We ran RPBE//rev-vdW-DF2 on SiH3 adsorbed on a Co/Si-terminated CoSi(100) slab already carrying 3.2 Me-amd per nm² (1.56 nm² cell, Me-amd: N,N'-dimethylacetamidinate) (remark: the same calculation in rev-vdW-DF2 missed its lab check on clean surfaces; the layer has a lower arrangement that the search missed) and found that its E_f (vs. SiH4(g), H2(g)) is 0.19 eV.
When Cl on O's site in amorphous Ga-Zn oxide (Ga:Zn = 1:5) (mean over sites, Fermi level at the conduction band minimum, against ½Cl2 and ½O2) is calculated with HISS (remark: a learned potential made the glass; not checked against measurements), the E^f (q = +1) is 2.15 eV.
When OH adsorbed on the Rh(111) surface with 1.3 preadsorbed acetylacetonate ligands per nm² (1.57 nm² cell, acac: acetylacetonate) is calculated with RPBE//rev-vdW-DF2 (remark: the same calculation in rev-vdW-DF2 missed its lab check on clean surfaces), the E_f (vs. H2O(g), H2(g)) is 0.43 eV.
When OH(ads) on NiAl(100) with Al termination is calculated with rev-vdW-DF2 (remark: this method missed its lab check), the E_f (vs. H2O(g), H2(g)) is -1.89 eV.
When atomic N adsorbed on Al/Cu-terminated η2-CuAl(001) (axes b < c < a) is calculated with RPBE//rev-vdW-DF2 (remark: the same calculation in rev-vdW-DF2 missed its lab check), the E_f (vs. NH3(g), H2(g)) is 0.77 eV.
We ran rev-vdW-DF2 on ZnCl(ads) on Zn-precovered Ru(0001) with an Zn areal density of 15.7 × 10^14 cm⁻² (slab cell with a surface area of 1.02 nm²) (remark: this method missed its lab check on clean surfaces) and found that its formation energy referenced to solid Zn and gas-phase HCl and H2 is -0.85 eV.
We ran RPBE//rev-vdW-DF2 on SiCl3 adsorbed on Si-terminated Mo3Si(110) precovered with 8.9 O per nm² (slab cell with a surface area of 1.35 nm²) (remark: the same calculation in rev-vdW-DF2 missed its lab check on clean surfaces; the layer has a lower arrangement that the search missed) and found that its formation energy relative to HCl(g), SiH4(g) and H2(g) is -1.71 eV.
When CHOH adsorbed on Al/Ru-terminated RuAl(110) is calculated with RPBE//rev-vdW-DF2 (remark: the same calculation in rev-vdW-DF2 missed its lab check), the formation energy relative to CH4(g), H2O(g) and H2(g) is 1.73 eV.
When F_i defect in amorphous Ga-Zn oxide, cation ratio Ga:Zn = 2:1 (site where it relaxes to a fluoride ion in the -1 charge state, F coordinated to Ga (1.92 Å) and Zn (2.09 Å), Fermi level at the CBM, relative to ½F2) is calculated with DFT-r2SCAN (remark: a learned potential made the glass; not checked against measurements; one site in one model), the E^f (q = -1) is -3.68 eV.
When interstitial H near the GeO2/Ge(111) interface (2.2 Å into the amorphous GeO2 from interface 1, bonded to 1 O at charge +1, bonded to 1 O at charge -1, Fermi level at the VBM of Ge, against H2 molecules) is calculated with DFT-r2SCAN (remark: one site in one model; includes a wider rearrangement of the stack; the H stays a proton, with its electrons on the stack's own atoms; not checked against measurements), the defect formation energy E_f for q = -1 is 0.73 eV.
When CH3CHCH2N(CH3)CH3 adsorbate on Al/Cu-terminated θ-phase CuAl2(101) is calculated with rev-vdW-DF2 (remark: this method missed its lab check), the formation energy relative to CH4(g), NH3(g) and H2(g) is 3.35 eV.
We ran RPBE//rev-vdW-DF2 on CH2 adsorbed on Ir(111) with a precoverage of 2.9 PF3 nm⁻² (slab cell with a surface area of 1.03 nm²) (remark: the same calculation in rev-vdW-DF2 missed its lab check on clean surfaces; an adsorbed state may be short-lived) and found that its E_f (vs. CH4(g), H2(g)) is 1.12 eV and its adsorption energy relative to that on the clean surface (positive = destabilized) is 0.00 eV.
When Al(CH3)2Cl2 adsorbed on Al-terminated D023-ZrAl3(110) is calculated with RPBE//rev-vdW-DF2 (remark: the same calculation in rev-vdW-DF2 missed its lab check), the ΔE_form (ref. Al(s), CH4(g), HCl(g), H2(g)) is -1.72 eV.
When Hf(CH3O)(MeCp)2 adsorbed on Si-terminated HfSi(210) (axes b < c < a) is calculated with RPBE//rev-vdW-DF2 (remark: the same calculation in rev-vdW-DF2 missed its lab check), the ΔE_form (ref. Hf(s), CH4(g), H2O(g), H2(g)) is 12.87 eV.
We ran rev-vdW-DF2 on CH3C(O)O(ads) on Pt(111) (remark: this method missed its lab check) and found that its formation energy relative to CH4(g), H2O(g) and H2(g) is 1.98 eV.
When interstitial oxygen near the interface between amorphous La2O3 and the underlying amorphous SiO2 (3.2 Å into amorphous La2O3 from interface 1, bonded to 4 La + 1 O at charge +2 and to 4 La at charge -2, E_F at the VBM of amorphous La2O3, vs O2 molecules) is calculated with DFT-r2SCAN (remark: one site in one model; includes a wider rearrangement of the stack; the defect moves or rebonds away from this site; not converged with the cell's size; not checked against measurements), the defect formation energy E_f for q = +2 is -1.96 eV, the defect formation energy E_f for q = +1 is -0.74 eV and the defect formation energy E_f for q = 0 is -0.25 eV.